r²SCAN gives a Zn atom (bonded to 4 O; 3.92 Å from the defect) at an O vacancy holding one H (charge +1; as H on metal; the missing O was bonded to 1 In and 2 Ga; nearest metals In at 2.0 Å, Ga at 2.7 Å, Ga at 2.9 Å, Zn at 3.2 Å and Zn at 3.3 Å) in amorphous InGaZnO4 of low density (4.75 g/cm³) (remark: such values missed their lab check; a learned potential made the glass; includes a lasting rearrangement of the glass) a QCC C_Q for Zn-67 of 25.2 MHz and an electric-field-gradient (EFG) asymmetry η of 0.61.